With RPBE on r²SCAN geometries, we obtain for interstitial In in amorphous Ru50Zr50 (relaxation started from the biggest holes in the network, averaged over sites) (remark: the same calculation in r2SCAN missed its lab check; a learned potential made the glass; a lower path may be missing; some hops end in hardly any well; single hops understate the barrier to diffusion) a lowest single-hop migration barrier of 1.56 eV.
Calculations on interstitial Y in amorphous Ta39Al14N47 (relaxation started from the biggest holes in the network, averaged over sites) with r²SCAN (remark: this method missed its lab check; a learned potential made the glass; other atoms move most in some hops; single hops understate the barrier to diffusion) yield a lowest single-hop migration barrier of 1.98 eV and an E_sol(TS) of the lowest-barrier hop, ref. bulk Y of 1.51 eV.